When Be₄P₂Te in #119 is calculated with r²SCAN, the electron effective mass is 0.32 m_0.